Relaxed structures from a DFT study of the Zn vacancy at the threading mixed (a+c) dislocation in ZnO (P63mc)

They can include metastable forms and reference structures, such as a clean host or a free molecule. Learned potentials proposed many of the starting structures, and made any amorphous part.

The defect in the dipole's cell (O336Zn335, charge -1, net moment 1 μB), relaxed in r2SCAN:
671
Lattice="19.4025 -19.5811 2.2742 19.1206 19.5811 -3.3933 0 0 10.4225" pbc="T T T"
O 17.105 12.103 -2.017
O 23.556 12.131 -1.977
O 15.605 14.986 -1.987
O 21.904 9.303 -1.945
O 20.349 12.108 -1.925
O 18.89 14.919 -1.837
O 22.13 14.933 -1.819
Zn 28.355 7.527 -1.698
Zn 13.817 10.281 -1.662
Zn 26.732 10.265 -1.587
O 17.642 17.726 -1.647
O 20.859 17.722 -1.623
Zn 15.416 7.352 -1.509
Zn 15.462 13.074 -1.478
Zn 25.17 7.487 -1.396
Zn 17.025 10.212 -1.425
Zn 23.522 10.265 -1.37
Zn 25.182 13.068 -1.391
Zn 26.905 4.744 -1.275
Zn 18.704 7.42 -1.301
Zn 21.966 7.46 -1.26
Zn 20.285 10.233 -1.32
Zn 18.712 13.023 -1.306
Zn 21.959 13.047 -1.278
Zn 17.24 15.83 -1.207
Zn 20.532 4.668 -1.088
Zn 23.753 4.688 -1.114
Zn 20.506 15.832 -1.138
Zn 35.718 0.908 -1.04
Zn 32.554 1.227 -1.026
Zn 28.892 2.123 -0.989
Zn 25.768 1.919 -0.891
O 32.825 4.754 -0.875
Zn 19.249 18.627 -0.924
Zn 30.615 -0.488 -0.815
Zn 19.368 1.909 -0.81
Zn 22.574 1.904 -0.817
Zn 27.68 -0.836 -0.562
Zn 34.514 3.769 -0.618
Zn 21.339 -0.885 -0.477
Zn 24.536 -0.888 -0.507
O 8.446 1.946 -0.516
O 11.651 1.89 -0.526
O 7.205 4.71 -0.293
O 31.714 -4.43 -0.153
Zn 26.585 -3.66 -0.152
Zn 13.01 0.565 -0.209
O 10.544 4.627 -0.123
O 9.02 7.48 -0.084
Zn 29.884 -3.574 -0.019
Zn 3.631 0.923 0.012
Zn 6.836 0.94 0.007
Zn 10.022 0.886 0.002
O 29.882 4.804 0.045
O 10.692 10.32 0.056
Zn 28.38 -6.429 0.176
Zn 17.04 -3.735 0.153
Zn 5.563 3.741 0.233
O 12.303 7.385 0.172
Zn 8.821 3.722 0.305
Zn 31.588 3.968 0.332
O 28.305 7.534 0.265
O 13.871 10.3 0.334
O 13.957 4.406 0.36
Zn 7.35 6.547 0.431
O 26.677 10.298 0.382
Zn 31.621 -6.337 0.459
Zn 12.121 3.579 0.521
O 15.477 7.359 0.491
O 15.511 13.109 0.512
O 12.346 -4.714 0.642
O 33.825 -1.745 0.6
Zn 10.587 6.474 0.605
O 25.147 7.485 0.574
O 17.063 10.228 0.564
O 23.498 10.285 0.604
O 25.129 13.118 0.583
Zn 15.586 -6.568 0.678
O 26.933 4.704 0.689
Zn 29.985 6.631 0.707
O 18.733 7.405 0.687
O 21.971 7.447 0.717
O 20.292 10.244 0.66
O 18.726 13.056 0.678
O 21.939 13.084 0.7
O 10.739 -7.468 0.81
Zn 33.329 -3.655 0.838
O 17.26 4.552 0.787
Zn 12.228 9.285 0.796
O 17.267 15.888 0.783
O 20.493 15.885 0.846
O 35.734 1.001 0.944
O 32.586 1.306 0.927
O 20.553 4.625 0.899
O 23.777 4.653 0.861
Zn 13.825 6.331 0.942
Zn 28.353 9.391 0.852
Zn 14.051 -3.922 1.048
O 28.961 2.029 0.972
Zn 13.8 12.202 0.955
O 30.601 -0.538 1.126
O 25.79 1.866 1.089
Zn 26.804 6.601 1.133
Zn 15.403 9.267 1.073
O 19.234 18.693 1.055
O 7.589 -7.457 1.201
Zn 12.424 -6.582 1.221
O 9.294 -4.674 1.22
O 16.173 1.725 1.195
O 19.385 1.836 1.177
O 22.594 1.853 1.167
Zn 25.139 9.352 1.157
Zn 17.068 12.106 1.203
Zn 15.558 14.954 1.228
Zn 35.467 -0.92 1.349
Zn 28.631 3.929 1.332
Zn 17.085 6.476 1.263
Zn 18.664 9.3 1.258
Zn 21.921 9.329 1.291
Zn 20.337 12.108 1.305
Zn 23.569 12.134 1.262
Zn 10.811 -9.324 1.409
O 27.679 -0.888 1.392
Zn 15.589 3.632 1.366
O 34.503 3.876 1.352
Zn 20.364 6.528 1.391
Zn 23.606 6.545 1.356
Zn 18.866 14.895 1.388
Zn 22.115 14.913 1.414
O 6.196 -4.628 1.478
O 11.332 -1.938 1.524
O 21.353 -0.956 1.507
O 24.555 -0.949 1.473
Zn 32.487 -0.655 1.5
Zn 25.416 3.754 1.505
O 14.931 -1.365 1.565
O 18.132 -1.014 1.569
Zn 18.917 3.733 1.567
Zn 22.191 3.744 1.6
Zn 17.625 17.679 1.582
Zn 20.836 17.687 1.605
Zn 9.247 -6.561 1.716
O 4.953 -1.826 1.747
O 8.16 -1.813 1.661
O 12.969 0.594 1.747
Zn 34.194 1.976 1.747
Zn 10.945 -3.828 1.769
O 23.369 -3.748 1.792
O 26.646 -3.729 1.841
Zn 27.468 1.031 1.779
Zn 30.726 1.522 1.753
O 23.333 -14.879 1.941
O 20.145 -3.755 1.869
Zn 17.831 0.913 1.938
Zn 21.01 0.952 1.91
Zn 24.228 0.96 1.874
O 20.106 -14.89 1.995
O 21.906 -6.543 2.035
O 25.153 -6.526 2.012
O 29.99 -3.646 1.98
O 3.655 0.968 1.994
O 6.864 0.992 1.988
O 10.041 0.961 1.975
O 16.942 -14.83 2.146
O 21.881 -12.113 2.094
O 25.134 -12.09 2.078
O 23.563 -9.32 2.097
O 26.83 -9.287 2.148
O 16.974 -3.873 2.114
Zn 7.816 -3.703 2.096
Zn 29.375 -1.704 2.053
Zn 14.854 0.642 2.116
O 18.667 -12.097 2.246
O 20.331 -9.341 2.197
O 18.694 -6.587 2.224
O 28.428 -6.447 2.163
Zn 4.62 -3.714 2.231
Zn 22.978 -1.847 2.22
Zn 26.183 -1.822 2.223
O 31.429 3.583 2.164
O 5.589 3.788 2.219
Zn 19.819 -18.686 2.306
Zn 19.778 -1.854 2.282
Zn 13.055 -1.453 2.349
O 8.864 3.787 2.297
Zn 16.593 -1.963 2.382
Zn 9.823 -0.965 2.35
Zn 6.574 -0.912 2.428
Zn 33.082 4.682 2.436
O 7.374 6.584 2.414
Zn 21.733 -15.872 2.517
O 17.105 -9.328 2.463
O 31.683 -6.335 2.461
Zn 21.783 -4.641 2.532
Zn 25.016 -4.614 2.505
Zn 3.344 -0.93 2.464
O 12.204 3.68 2.525
Zn 18.531 -15.893 2.606
O 15.464 -12.073 2.55
O 15.491 -6.536 2.644
O 10.63 6.507 2.594
Zn 20.296 -13.079 2.741
Zn 23.516 -13.052 2.664
Zn 25.198 -10.225 2.731
Zn 23.545 -7.434 2.678
Zn 26.791 -7.384 2.725
Zn 18.64 -4.69 2.71
Zn 28.334 -4.498 2.656
Zn 11.727 1.746 2.692
Zn 2.046 1.86 2.706
Zn 5.26 1.89 2.694
Zn 8.479 1.881 2.715
O 29.942 6.399 2.668
Zn 21.973 -10.265 2.761
Zn 28.435 -10.219 2.837
Zn 20.351 -7.473 2.789
O 33.412 -3.578 2.841
O 12.273 9.28 2.792
O 28.29 9.274 2.816
Zn 18.766 -10.266 2.937
O 13.915 -9.292 2.89
Zn 30.031 -7.347 2.918
O 13.85 -3.658 2.902
Zn 7.217 4.681 2.932
O 13.882 6.325 2.946
Zn 17.117 -13.056 2.962
Zn 31.587 -4.398 3.031
O 13.863 12.182 2.953
O 12.282 -12.029 3.081
Zn 17.164 -7.472 3.079
Zn 10.524 4.585 3.087
O 26.747 6.517 3.097
Zn 8.995 7.477 3.134
O 15.448 9.242 3.069
O 25.101 9.307 3.126
O 12.332 -6.494 3.19
Zn 15.51 -4.652 3.198
O 18.686 9.278 3.242
O 17.105 12.103 3.194
O 23.562 12.125 3.234
O 15.604 14.986 3.228
Zn 13.955 -13.025 3.329
Zn 15.581 -10.26 3.278
O 35.467 -0.846 3.324
O 28.589 3.798 3.289
O 17.123 6.434 3.253
O 23.575 6.488 3.33
O 21.913 9.3 3.267
Zn 10.651 10.333 3.273
O 20.352 12.106 3.286
O 10.73 -9.264 3.376
O 32.453 -0.599 3.449
O 15.655 3.555 3.374
O 20.364 6.483 3.372
Zn 12.239 7.377 3.379
O 18.892 14.919 3.376
O 22.133 14.93 3.393
Zn 14.006 -7.46 3.548
O 25.371 3.68 3.481
Zn 13.845 4.406 3.54
Zn 28.461 7.416 3.466
Zn 13.818 10.285 3.546
O 18.929 3.668 3.559
O 22.167 3.679 3.583
Zn 30.48 4.588 3.577
Zn 26.767 10.224 3.618
O 17.657 17.727 3.567
O 20.866 17.721 3.589
O 9.164 -6.49 3.684
O 10.805 -3.691 3.734
O 30.586 1.252 3.716
O 34.157 2.094 3.727
Zn 15.419 7.353 3.702
Zn 15.46 13.077 3.733
Zn 12.411 -10.211 3.755
Zn 33.827 -1.856 3.842
O 27.365 0.946 3.769
Zn 25.21 7.476 3.824
Zn 17.028 10.212 3.785
Zn 23.538 10.257 3.841
Zn 25.196 13.052 3.818
Zn 12.51 -4.665 3.888
O 17.791 0.842 3.916
O 20.963 0.878 3.891
O 24.158 0.886 3.858
Zn 26.998 4.737 3.885
Zn 18.711 7.419 3.91
Zn 21.982 7.456 3.95
Zn 20.291 10.23 3.89
Zn 18.714 13.023 3.904
Zn 21.965 13.043 3.933
O 29.195 -1.849 3.982
Zn 17.227 4.607 3.995
Zn 17.238 15.833 3.999
Zn 10.843 -7.439 4.055
O 7.732 -3.625 4.069
O 14.776 0.589 4.077
Zn 20.548 4.669 4.122
Zn 23.8 4.682 4.09
Zn 20.508 15.831 4.072
O 4.572 -3.654 4.209
O 22.925 -1.913 4.199
O 26.118 -1.9 4.199
Zn 35.691 0.93 4.165
Zn 32.483 1.289 4.229
Zn 28.925 2.081 4.203
O 19.838 -18.633 4.289
O 19.727 -1.924 4.261
O 12.97 -1.316 4.313
O 9.735 -0.874 4.338
Zn 30.669 -0.643 4.324
Zn 25.769 1.932 4.335
O 32.723 4.865 4.315
Zn 19.259 18.629 4.288
O 16.595 -2.088 4.359
O 3.305 -0.868 4.444
O 6.51 -0.84 4.409
Zn 16.158 1.861 4.404
Zn 19.369 1.91 4.403
Zn 22.572 1.911 4.397
O 21.747 -15.824 4.499
Zn 7.639 -7.452 4.451
Zn 9.33 -4.707 4.468
O 21.729 -4.681 4.507
O 24.993 -4.652 4.489
O 18.536 -15.828 4.584
O 23.523 -13.015 4.643
O 20.285 -13.036 4.718
O 21.954 -10.243 4.736
O 25.206 -10.206 4.712
O 23.527 -7.44 4.656
O 26.814 -7.388 4.711
Zn 6.194 -4.65 4.719
O 18.548 -4.744 4.678
O 28.375 -4.535 4.652
Zn 21.338 -0.883 4.735
Zn 24.53 -0.873 4.705
Zn 27.704 -0.807 4.661
O 2.004 1.914 4.685
O 5.223 1.943 4.674
O 8.446 1.945 4.695
O 11.652 1.889 4.684
Zn 34.344 3.837 4.657
O 28.466 -10.209 4.826
O 20.297 -7.479 4.759
Zn 11.253 -2.063 4.765
Zn 14.901 -1.287 4.802
Zn 18.12 -0.904 4.792
O 17.08 -13.001 4.93
O 18.724 -10.245 4.907
O 30.09 -7.363 4.916
Zn 8.124 -1.866 4.891
O 7.2 4.706 4.919
Zn 18.247 -17.73 5.034
O 17.08 -7.498 5.046
Zn 23.363 -3.678 5.013
Zn 26.637 -3.65 5.033
Zn 4.926 -1.862 4.977
Zn 13.012 0.565 5.004
O 31.723 -4.425 5.055
Zn 20.155 -3.673 5.099
O 10.543 4.624 5.088
O 9.017 7.471 5.127
Zn 20.157 -14.93 5.239
Zn 23.365 -14.909 5.174
O 15.51 -10.251 5.243
Zn 25.15 -6.469 5.243
O 15.359 -4.764 5.152
Zn 3.626 0.926 5.223
Zn 6.834 0.941 5.218
Zn 10.023 0.885 5.214
O 13.885 -13.005 5.288
Zn 21.915 -12.118 5.332
Zn 25.141 -12.089 5.305
Zn 23.576 -9.291 5.329
Zn 21.922 -6.488 5.269
Zn 29.994 -3.378 5.3
O 10.691 10.302 5.27
Zn 17.021 -14.9 5.421
Zn 20.372 -9.319 5.438
Zn 26.82 -9.255 5.366
Zn 28.413 -6.378 5.364
Zn 17.041 -3.738 5.363
Zn 5.556 3.741 5.444
O 12.304 7.377 5.383
O 28.292 7.517 5.432
Zn 18.732 -12.117 5.492
O 13.899 -7.505 5.513
Zn 18.74 -6.532 5.467
Zn 8.818 3.721 5.517
O 29.968 4.728 5.453
O 13.876 10.285 5.543
O 13.957 4.403 5.571
Zn 7.345 6.544 5.641
O 26.676 10.293 5.586
O 12.321 -10.267 5.72
Zn 17.181 -9.342 5.708
Zn 31.621 -6.322 5.669
Zn 12.121 3.578 5.731
O 15.479 7.353 5.702
O 15.514 13.101 5.725
Zn 15.55 -12.127 5.808
O 33.869 -1.743 5.828
Zn 10.586 6.471 5.816
O 25.154 7.481 5.794
O 17.065 10.225 5.775
O 23.499 10.283 5.815
O 25.129 13.116 5.792
Zn 15.586 -6.582 5.891
O 12.338 -4.733 5.851
O 26.89 4.704 5.853
Zn 29.974 6.605 5.861
O 18.735 7.403 5.898
O 21.973 7.444 5.927
O 20.293 10.242 5.871
O 18.728 13.054 5.889
O 21.94 13.082 5.911
O 10.742 -7.5 6.02
Zn 33.32 -3.633 6.042
O 17.262 4.55 5.997
Zn 12.231 9.276 6.006
Zn 28.349 9.364 6.04
O 17.267 15.883 5.991
Zn 14.006 -9.356 6.131
O 30.779 -1.466 6.085
O 20.555 4.623 6.108
O 23.779 4.642 6.067
O 20.494 15.883 6.056
O 35.721 1.005 6.151
O 32.475 1.224 6.221
O 29.001 1.919 6.169
Zn 13.826 6.327 6.153
Zn 13.81 12.182 6.166
Zn 12.449 -12.123 6.332
Zn 14.047 -3.952 6.253
O 25.822 1.852 6.318
Zn 26.817 6.59 6.347
Zn 15.408 9.26 6.285
O 19.226 18.688 6.268
O 7.601 -7.488 6.416
Zn 12.421 -6.599 6.434
O 9.297 -4.689 6.431
O 16.174 1.726 6.406
O 19.39 1.835 6.389
O 22.603 1.849 6.381
Zn 28.52 3.809 6.412
Zn 25.141 9.35 6.365
Zn 17.073 12.102 6.413
Zn 15.561 14.948 6.431
Zn 17.088 6.474 6.473
Zn 18.667 9.298 6.468
Zn 21.923 9.326 6.5
Zn 20.339 12.106 6.515
Zn 23.571 12.132 6.471
Zn 10.832 -9.358 6.626
O 27.774 -0.938 6.65
Zn 35.482 -0.918 6.567
Zn 15.59 3.632 6.577
O 34.405 3.881 6.615
Zn 20.366 6.526 6.6
Zn 23.609 6.536 6.557
Zn 18.867 14.893 6.597
Zn 22.116 14.912 6.624
O 6.201 -4.64 6.69
O 11.335 -1.945 6.735
O 21.36 -0.956 6.718
O 24.571 -0.951 6.686
Zn 32.413 -0.719 6.718
Zn 25.413 3.745 6.732
O 14.938 -1.353 6.779
O 18.138 -1.011 6.78
Zn 18.919 3.732 6.778
Zn 22.191 3.741 6.809
Zn 17.615 17.671 6.79
Zn 20.833 17.684 6.817
Zn 9.256 -6.578 6.925
O 8.164 -1.82 6.873
Zn 34.16 1.951 6.904
O 18.197 -17.663 7.011
Zn 10.946 -3.835 6.98
O 26.626 -3.756 7.032
O 23.362 -3.748 6.999
O 4.957 -1.831 6.959
O 12.968 0.591 6.959
Zn 27.496 0.99 7.018
Zn 30.8 1.956 6.965
O 20.143 -3.754 7.079
Zn 17.833 0.914 7.149
Zn 21.014 0.951 7.122
Zn 24.238 0.958 7.086
O 20.075 -14.894 7.213
O 23.32 -14.884 7.153
O 21.9 -6.545 7.245
O 25.143 -6.537 7.225
O 3.653 0.967 7.206
O 6.864 0.989 7.199
O 10.041 0.958 7.186
O 21.868 -12.118 7.306
O 25.125 -12.102 7.287
O 23.554 -9.327 7.307
O 16.975 -3.868 7.324
O 29.945 -3.809 7.323
Zn 7.821 -3.712 7.306
Zn 14.853 0.645 7.328
O 31.138 3.862 7.324
O 16.867 -14.846 7.387
O 20.322 -9.345 7.409
O 26.818 -9.317 7.352
O 18.691 -6.585 7.435
O 28.407 -6.528 7.351
Zn 4.625 -3.721 7.441
Zn 22.986 -1.846 7.43
Zn 26.197 -1.843 7.399
Zn 29.402 -1.836 7.393
O 5.584 3.787 7.43
Zn 19.807 -18.679 7.518
O 18.646 -12.101 7.46
Zn 19.783 -1.852 7.493
O 8.862 3.785 7.508
Zn 32.84 4.673 7.495
Zn 16.598 -1.958 7.591
Zn 13.063 -1.464 7.558
Zn 9.827 -0.97 7.561
Zn 6.579 -0.916 7.638
O 7.371 6.581 7.625
Zn 21.713 -15.869 7.729
O 17.098 -9.324 7.676
O 31.694 -6.378 7.671
Zn 21.778 -4.642 7.741
Zn 24.997 -4.623 7.715
Zn 3.351 -0.932 7.676
O 12.203 3.679 7.736
Zn 18.481 -15.886 7.823
O 15.423 -12.064 7.776
Zn 28.253 -4.608 7.839
O 10.629 6.505 7.805
O 29.821 6.612 7.824
Zn 23.506 -13.057 7.875
Zn 25.185 -10.239 7.942
Zn 23.535 -7.442 7.889
Zn 26.767 -7.423 7.934
O 15.49 -6.526 7.855
Zn 18.639 -4.689 7.921
Zn 11.727 1.744 7.903
Zn 2.043 1.86 7.916
Zn 5.26 1.888 7.905
Zn 8.479 1.878 7.926
Zn 20.279 -13.081 7.954
Zn 21.964 -10.27 7.972
Zn 28.431 -10.228 8.047
Zn 20.346 -7.475 8
O 12.272 9.279 8.003
O 28.253 9.344 8.012
Zn 18.756 -10.268 8.15
O 13.907 -9.276 8.096
Zn 30.03 -7.362 8.125
O 13.845 -3.652 8.1
O 33.405 -3.594 8.054
Zn 7.214 4.678 8.142
Zn 17.078 -13.054 8.161
Zn 31.597 -4.443 8.241
O 13.88 6.325 8.158
O 13.862 12.18 8.168
O 12.256 -11.987 8.294
Zn 17.16 -7.469 8.291
Zn 10.522 4.583 8.298
O 26.715 6.519 8.321
Zn 8.993 7.472 8.345
O 15.447 9.241 8.282
O 25.087 9.319 8.337
O 12.327 -6.486 8.401
Zn 15.51 -4.641 8.409
O 28.332 3.695 8.375
Zn 15.566 -10.254 8.488
O 35.441 -0.861 8.547
Zn 29.956 4.806 8.529
O 17.119 6.434 8.464
O 23.55 6.486 8.533
O 18.682 9.278 8.453
Zn 10.648 10.326 8.481
Zn 13.896 -13.038 8.587
O 10.717 -9.251 8.588
O 15.651 3.554 8.584
O 20.354 6.482 8.582
Zn 12.237 7.375 8.591
O 32.361 -0.633 8.676
O 25.306 3.666 8.705
Zn 14.004 -7.448 8.759
O 18.919 3.665 8.769
O 22.141 3.669 8.792
Zn 13.842 4.405 8.751
O 9.157 -6.485 8.892
O 10.803 -3.69 8.945
O 30.621 1.408 8.889
O 34.202 2.065 8.878
Zn 12.403 -10.185 8.973
Zn 33.788 -1.866 9.025
O 27.375 0.914 8.996
Zn 12.511 -4.659 9.102
O 17.79 0.842 9.126
O 20.961 0.874 9.102
O 24.155 0.869 9.067
Zn 17.221 4.607 9.207
Zn 10.836 -7.431 9.267
O 7.729 -3.624 9.278
O 14.774 0.592 9.29
O 4.573 -3.656 9.419
O 22.923 -1.919 9.409
O 26.115 -1.929 9.378
O 29.3 -1.876 9.353
O 19.83 -18.628 9.502
O 19.725 -1.925 9.472
O 12.97 -1.317 9.523
O 9.734 -0.874 9.548
O 16.595 -2.086 9.569
O 6.508 -0.84 9.62
Zn 16.159 1.862 9.616
O 21.735 -15.823 9.71
Zn 7.639 -7.459 9.656
Zn 9.327 -4.706 9.679
O 21.717 -4.686 9.717
O 24.965 -4.666 9.7
O 3.303 -0.87 9.656
O 18.505 -15.824 9.8
O 28.274 -4.607 9.842
O 20.276 -13.037 9.928
O 23.516 -13.019 9.854
O 21.948 -10.248 9.947
O 25.196 -10.217 9.924
O 23.515 -7.45 9.866
O 26.791 -7.416 9.923
Zn 6.194 -4.654 9.928
O 18.543 -4.745 9.889
O 2.011 1.913 9.895
O 5.225 1.944 9.885
O 28.462 -10.214 10.038
O 20.291 -7.483 9.97
Zn 11.252 -2.062 9.976
Zn 14.902 -1.284 10.009
Zn 18.12 -0.903 10.003
O 17.062 -13 10.13
O 18.717 -10.249 10.119
O 30.078 -7.363 10.131
Zn 8.124 -1.866 10.102
Zn 18.235 -17.728 10.247
Zn 23.345 -3.682 10.229
Zn 4.925 -1.864 10.188
O 17.076 -7.495 10.259
Zn 20.149 -3.674 10.312
Zn 20.137 -14.933 10.443
Zn 23.356 -14.913 10.383
O 15.353 -4.751 10.363
Zn 21.907 -12.123 10.542
Zn 25.135 -12.099 10.518
O 15.502 -10.246 10.455
Zn 23.569 -9.299 10.542
Zn 21.915 -6.492 10.481
Zn 25.136 -6.482 10.454
Zn 16.963 -14.902 10.6
O 13.846 -12.985 10.562
Zn 20.366 -9.323 10.648
Zn 26.809 -9.278 10.584
Zn 18.717 -12.124 10.698
O 13.899 -7.49 10.724
Zn 18.738 -6.533 10.679
O 12.312 -10.216 10.938
Zn 17.176 -9.341 10.916
Zn 15.541 -12.127 11.003
Zn 14.011 -9.337 11.346
Zn 12.401 -12.067 11.538
O 18.21 -17.669 12.224
